2H-Se2W (P6_3/mmc, #194), Li_i | DD-RSH-CAM | nearest-neighbor Li-Se distance (charge state +1) 2.54 angstrom